{"compound": "amorphous In-Zn oxide (In:Zn = 1:2)", "system": "Zn atom (bonded to 5 O; to 4 O without the defect; 3.62 Å from the defect) at an O vacancy (charge 0; the missing O was bonded to 2 In and 3 Zn; nearest metals Zn at 2.0 Å, In at 2.0 Å, Zn at 2.1 Å, In at 2.2 Å and Zn at 2.5 Å)", "method": "LAK on r²SCAN geometries", "remark": "such values missed their lab check; a learned potential made the glass; it may ionize in a larger cell", "⁶⁷Zn NMR quadrupolar coupling parameter C_Q [MHz]": -12.1}
{"compound": "neutral Kr atom interacting with a neutral Ag atom in vacuum", "system": "lowest state found, head-on (180° c.m. scattering), c.m. energies", "method": "scalar-relativistic ωB97M-V", "remark": "not checked against measurements", "r_min at 1 eV [Å]": 2.306, "r_min at 3 eV [Å]": 2.017, "r_min at 10 eV [Å]": 1.713, "r_min at 30 eV [Å]": 1.440, "r_min at 100 eV [Å]": 1.149, "r_min at 300 eV [Å]": 0.911}
{"compound": "gaseous AuMe3(CNMe)", "system": "CNMe: methyl isocyanide", "method": "ωB97M-V//PBE0-D3(BJ)", "ground-state 2S+1": 1}
{"compound": "m-phase Hf0.5Zr0.5O2 (P21/c) containing germanium at 6.25% and titanium at 6.25% of all cations", "system": "σ = 0, single SQS configuration, Hf14Zr14Ge2Ti2O64", "method": "r²SCAN+rVV10", "monoclinic angle β [deg]": 98.7, "V/N_cation [Å3]": 34.17}
{"compound": "Σ31 (51-60)[0001] symmetric tilt grain boundary in hcp Ru", "method": "PBEsol", "remark": "the same calculation in r2SCAN missed its lab check; a lower structure may exist", "interfacial energy of the grain boundary [J m-2]": 2.091}
{"compound": "RhF6 adsorbed on Si-terminated MnP-type RhSi(011) (axes b < a < c)", "method": "r²SCAN+rVV10//rev-vdW-DF2", "remark": "the same calculation in rev-vdW-DF2 missed its lab check on binding energies", "adsorption Gibbs free energy ΔG_ads(T, p) at T = 200 °C and p = 10 Pa, harmonic approximation [eV]": -5.68, "adsorption Gibbs free energy ΔG_ads(T, p) at T = 300 °C and p = 10 Pa, harmonic approximation [eV]": -5.44, "adsorption Gibbs free energy ΔG_ads(T, p) at T = 400 °C and p = 10 Pa, harmonic approximation [eV]": -5.21}
{"compound": "wurtzite GaN", "space_group": "P63mc", "system": "interstitial Rh, net spin 1 μB at charge +2 and 2 μB at charge +1", "method": "r2SCAN", "remark": "such energies were too low in their lab check", "vertical PL energy, conduction band electron captured by the defect at q = +2 [eV]": 0.63, "vertical photoionisation energy for electron release from charge state +1 [eV]": 2.12, "E_em^vert (h⁺ capture, initial q = +1) [eV]": 0.24, "vertical excitation energy from the VBM to the defect level, initial charge state +2 [eV]": 1.74}
{"compound": "α-Al2O3", "space_group": "R-3c, no. 167", "system": "defect pair of a chlorine dopant on an oxygen site and a chlorine dopant on an oxygen site (ClO–ClO), defect charge of +2", "method": "r2SCAN", "net atomic charge from Bader analysis for one Al atom 3.3 Å from the center of the defect [e]": 2.49, "2-atom average of the O net atomic charge (Bader) at 3.5 Å from the defect center [e]": -1.69, "net atomic charge from Bader analysis for one O atom 3.7 Å from the center of the defect [e]": -1.69, "net atomic charge from Bader analysis for one Al atom 3.7 Å from the center of the defect [e]": 2.49, "net atomic charge from Bader analysis for one O atom 4.0 Å from the center of the defect [e]": -1.67, "net atomic charge from Bader analysis for one Al atom 4.3 Å from the center of the defect [e]": 2.50}
{"compound": "subsurface interstitial H under the Rh(100) surface", "system": "1.7 H atoms/nm², most stable site 2.15 to 4.3 Å deep", "method": "rev-vdW-DF2", "remark": "this method missed its lab check on pure metals", "hydrogen absorption energy E_abs referenced to gas-phase 1/2 H2 (negative values are exothermic) [eV]": 0.29, "relative energy (on-surface hydrogen taken as zero) [eV]": 0.82}
{"compound": "oxidative addition reaction IrCl(CO)2 + SiH4 → IrH(SiH3)Cl(CO)2 in the gas phase", "method": "ωB97X-D3(BJ)", "interatomic distance of the former Si–H bond in the product [Å]": 2.26, "product Mayer bond order for the broken silicon–hydrogen bond": 0.17, "newly formed Ir–Si bond distance in the product [Å]": 2.34, "Mayer bond order (MBO) of the newly formed Ir–Si bond in the product": 0.97, "newly formed Ir–H bond distance in the product [Å]": 1.58, "Mayer bond order (MBO) of the newly formed Ir–H bond in the product": 0.75}
{"compound": "amorphous In-Ga-Zn oxide (In:Ga:Zn = 3:1:1)", "system": "O atom (bonded to 3 In and 1 Zn; 3.06 Å from the defect) at an O vacancy (charge 0; the missing O was bonded to 2 In and 1 Ga; nearest metals Ga at 1.6 Å, In at 1.9 Å, In at 2.6 Å, In at 3.5 Å and In at 3.7 Å)", "method": "LAK on r²SCAN geometries", "remark": "such values missed their lab check; a learned potential made the glass; it may ionize in a larger cell", "NQCC C_Q for ¹⁷O [MHz]": 3.11}
{"compound": "aqueous InCl2(H2O)-SbH2 + OH⁻ reaction (In–Sb cleavage, InSb cluster model)", "system": "hydrolysis in 1 M etchant with 3 extra explicit solvent waters", "method": "ωB97M-V/C-PCM//B3LYP-D4", "remark": "this method missed its lab check; no saddle was found, so a constrained structure stands in for it; includes the metal's uptake of water; the metal may hold too few waters", "Gibbs energy of the first transition state relative to the separated reactants (In-Sb breaks, 25 °C) [kJ/mol]": 46.9}
{"compound": "SiCl2 adsorbed on Si-terminated NiSi2(111)", "method": "detailed balance with unit sticking on r²SCAN+rVV10//rev-vdW-DF2", "remark": "the same calculation in rev-vdW-DF2 missed its lab check on binding energies", "log10 k_des (s⁻¹) at 200 °C": -3.8, "log10 k_des (s⁻¹) at 300 °C": -0.3, "log10 k_des (s⁻¹) at 400 °C": 2.2}
{"compound": "pristine copper (111) substrate", "system": "F atom (bonded to C; one of 4 alike) of intact adsorbed C2F4, adsorbed at an areal density of 1.14/nm²", "method": "r²SCAN ΔSCF on r²SCAN+rVV10 geometries", "remark": "its lab check passed, but had no case like this", "F 1s core-level binding energy (CLBE, Fermi-level reference, aligned to one measured peak) [eV]": 685.54}
{"compound": "gaseous RuCl2(CO)4", "system": "name: tetracarbonyldichlororuthenium", "method": "r²SCAN-D4//ωB97X-D3(BJ)", "remark": "not checked against measurements", "vertical ionization potential [eV]": 9.30, "first adiabatic ionization energy [eV]": 9.12, "vertical EA [eV]": 1.12, "electron affinity (adiabatic, anion in loosely held pieces) [eV]": 1.83, "anion VDE (anion is a weakly bound complex of fragments) [eV]": 3.23}
{"compound": "o-HfO2 (Pca2₁, polar)", "system": "coherent with the (111) plane of the polar phase at +1% biaxial strain, in its own most stable orientation", "method": "HSE06 on r²SCAN+rVV10 geometries", "remark": "not checked against measurements", "theoretical electronic band gap [eV]": 6.11}
{"compound": "amorphous phase of InGaZnO4 (270 K/ps quench)", "system": "Zn atom (bonded to 5 O; 3.39 Å from the defect) at an O vacancy holding one H (charge +1; as H on metal; the missing O was bonded to 2 In, 1 Ga and 1 Zn; nearest metals Ga at 1.8 Å, Zn at 2.2 Å, In at 2.6 Å, In at 2.8 Å and Ga at 3.3 Å)", "method": "r2SCAN", "remark": "not checked against measurements; a learned potential made the glass; without the cell's charged background, about 0.2 eV higher per unit of positive charge; with the core hole its sign may differ", "initial-state contribution to the Zn 1s binding energy shift from the average over Zn atoms in the defect-free film [eV]": 0.09, "change in the atom's initial-state Zn 1s binding energy on introducing the defect [eV]": 0.18}
{"compound": "reaction Al(EtCp)I2* → AlI2* + (EtCp)* on Al/Ir-terminated IrAl(110)", "method": "harmonic transition-state theory on RPBE//rev-vdW-DF2", "remark": "the barrier may be too low, as DFT didn't follow the whole path; the barrier may be far too high, as the path may not begin at the reactant's lowest pose", "decadic logarithm of the forward rate coefficient in s⁻¹ at 200 °C": 0.9, "decadic logarithm of the forward rate coefficient in s⁻¹ at 300 °C": 3.0, "decadic logarithm of the forward rate coefficient in s⁻¹ at 400 °C": 4.5, "log10(k_rev/s⁻¹) at 300 °C, per site at unit coverages": 1.4, "log10 of the reactive uptake coefficient per gas-surface collision at T = 300 °C": -3.5}
{"compound": "Sc-substituted wurtzite ZnO (cation-site fraction 4.17%) with compensating cation vacancies (cation-site fraction 2.08%)", "system": "stress-free, one Zn45Sc2O48 SQS, homogeneous ferroelectric reversal along the path through the layered-hexagonal nonpolar reference", "method": "LDA", "remark": "the same calculation in r2SCAN+rVV10 missed its lab check; real films switch at far lower fields", "intrinsic coercive field from the maximum slope of the switching path, forward [MV/cm]": 14.7, "intrinsic coercive field from the maximum slope of the switching path, backward [MV/cm]": 15.5}
{"compound": "amorphous In-Ga-Zn-O (In:Ga:Zn = 1:3:6)", "system": "Zn atom (neighbours O at 1.94, 1.95, 1.98 and 2.18 Å; nearest metal Ga at 2.78 Å; 2.96 Å from the defect) at interstitial H (charge 0; as H on metal; nearest metals Zn at 1.8 Å, Ga at 2.8 Å, Zn at 2.9 Å, Zn at 3.0 Å and Zn at 3.2 Å)", "method": "r2SCAN", "remark": "a learned potential made the glass; the structure isn't a minimum in HSE06; this form is never the stable one in HSE06", "l = 0 component of the spin population in the atom's PAW augmentation sphere [electrons]": -0.001, "α minus β p-electron population in the atom's PAW sphere [electrons]": -0.001, "d-orbital spin population in the atom's PAW sphere [electrons]": 0.000}
{"compound": "amorphous SiO2 with 4.1 OH per nm²", "system": "reaction O-[C3H9Si]* + MoO2Cl2 → O-MoO2Cl* + [C3H9Si]Cl at a full inhibitor layer of hexamethyldisilazane (bound by SiMe3(NHSiMe3) + H* → SiC3H9* + SiC3H11N; 2.8 per nm²), less one molecule per cell,, 1.45 nm² cell, gas at 10 Pa", "method": "transition-state theory on optB88-vdW//r²SCAN+rVV10", "remark": "not checked against measurements; one patch of a glass that a learned potential made; the slab has a lower form; with estimated vibrations", "log10 of the net rate per site in s⁻¹ at 250 °C, for this reaction in the absence of competing ones": -9.1, "log10 of the net rate per site in s⁻¹ at 400 °C, for this reaction in the absence of competing ones": -7.1, "log10 of the net rate per site in s⁻¹ at 550 °C, for this reaction in the absence of competing ones": -5.8}
{"compound": "a shorted capacitor of polar (Pca21) Hf0.5Zr0.5O2 (001) between Pt(111) electrodes", "system": "8 cation planes thick, ordered alloy, fcc Pt strained to fit the film, abrupt single-domain model, polarization counted from cubic fluorite, polarized from bottom to top, with one O moved from the film's outermost layer into the electrode at the bottom interface, one per 53 Å², neutral cell, planes counted from the interface that the polarization points away from", "method": "r²SCAN+rVV10", "remark": "not checked against measurements; the electrode is strained by up to 5.7%; an electrode reconstructed", "out-of-plane component of the cation–anion relative polar displacement for cation layer 2 [Å]": 0.31, "out-of-plane component of the cation–anion relative polar displacement for cation layer 3 [Å]": 0.32, "out-of-plane component of the cation–anion relative polar displacement for cation layer 4 [Å]": 0.32, "out-of-plane component of the cation–anion relative polar displacement for cation layer 5 [Å]": 0.32, "out-of-plane component of the cation–anion relative polar displacement for cation layer 6 [Å]": 0.33, "out-of-plane component of the cation–anion relative polar displacement for cation layer 7 [Å]": 0.35}
{"compound": "Ni/Si-terminated NiSi(111) with adsorbed SiCH2CHCH2", "method": "rev-vdW-DF2", "remark": "this method missed its lab check; a pose that displaces a surface atom is lower", "ΔE_form with CH4, SiH4 and H2 gases as the energy reference [eV]": 1.34}
{"compound": "CH3CH(CH3)O adlayer on the Si-terminated C49-TiSi2(021) surface (a < c < b)", "system": "lateral cell area: 1.36 nm²", "method": "r²SCAN+rVV10//rev-vdW-DF2", "remark": "not checked against measurements; a forced packing, past saturation; lies above a mixture of thinner and denser layers in rev-vdW-DF2", "coverage-dependent average formation energy per adsorbate, θ = 6.6 nm⁻², relative to CH4, H2O and H2 in the gas phase [eV]": 1.84}
{"compound": "the gas-phase dissociation SeO2 → SeO + O", "method": "CCSD(T)//ωB97X-D3(BJ)", "remark": "not checked against measurements", "bond strength (BDE, 0 K) [eV]": 4.22}
{"compound": "gaseous MoBr3⁺", "system": "triplet, cation of: molybdenum tribromide", "method": "ωB97M-V//ωB97X-D3(BJ)", "remark": "the singlet is spin-contaminated, so the true gap may differ much", "ΔE_elec(singlet − triplet) [eV]": 0.22}
{"compound": "surface reaction Al(CH3)3Cl* + TiCl3* → Al(CH3)2Cl* + Ti(CH3)Cl3* on the Al-terminated γ-TiAl(110) surface", "method": "rev-vdW-DF2", "remark": "the saddle is only one stage's, and another may be higher; DFT didn't follow the whole path", "Al-C bond length in the transition state (breaking bond) [Å]": 2.14, "d(C–Ti) at the transition state for the incipient bond [Å]": 2.73, "magnitude of the imaginary vibrational wavenumber at the saddle point, slab kept rigid [cm⁻¹]": 161, "net adsorbate charge at the transition state from Bader analysis [e]": -1.88, "zero-point energy correction to the forward activation energy [eV]": -0.03}
{"compound": "amorphous In-Zn oxide (In:Zn = 1:3)", "system": "O atom (of a hydroxyl; neighbours Zn at 1.96 Å (which has 4 O), In at 2.08 Å (5 O); H at 0.976 Å; 0.98 Å from the defect) at interstitial H (charge -1; as a hydroxyl; nearest metals Zn at 2.4 Å, Zn at 2.4 Å, In at 2.5 Å, In at 2.6 Å and Zn at 3.4 Å)", "method": "LAK ΔSCF on r²SCAN geometries", "remark": "a learned potential made the glass; it may ionize in a larger cell; metals trap two of the electrons, and in HSE06 such forms are almost never as stable as charge +1; without the cell's charged background, about 0.2 eV higher per unit of positive charge", "E_B(O 1s) − ⟨E_B(O 1s, defect-free film)⟩ [eV]": 0.85}
{"compound": "B-Ta2O5", "system": "scandium dopant on a tantalum site (ScTa)", "method": "G0W0 from r²SCAN + r²SCAN relaxation energies", "remark": "less sure for a partly filled d or f shell; a charge may not be stable; the host's gap is unsure; not converged with the cell's size; not checked against measurements", "(0/-) acceptor level above the valence band [eV]": 1.25}
{"compound": "Si", "system": "iridium at a substitutional site (IrSi), charge +1, defect conc. 1E20 cm-3, w/o free-carrier scattering", "method": "r²SCAN + T-matrix and Boltzmann transport", "remark": "this method missed its lab check on dopants that give free carriers", "phonon thermal conductivity k_ph at room temperature for a Casimir length of 20 nm [W/(m K)]": 13.2, "phonon thermal conductivity k_ph at room temperature for a Casimir length of 100 nm [W/(m K)]": 24.7, "phonon thermal conductivity k_ph at room temperature for a Casimir length of 1000 nm [W/(m K)]": 34.9}
{"compound": "In substituting for one Mo atom at a depth of 3.0 Å in Mo(100)", "method": "RPBE on rescaled rev-vdW-DF2 geometries", "remark": "the same calculation in rev-vdW-DF2 missed its lab check on pure metals", "E_form(In_Mo) with respect to InH3(g) − 3/2 H2(g) and solid Mo [eV]": -0.65, "energy of the impurity at this site relative to the same kind of site 4.6 Å deep (negative means more stable here) [eV]": -0.42}
{"compound": "unimolecular dissociation pathway P(NH2)2⁻ → NH2⁻ + P(NH2) in vacuum", "method": "ωB97M-V//ωB97X-D3(BJ)", "remark": "not checked against measurements; a ground state's spin is unsure", "ΔE_diss(0 K) [eV]": 3.04}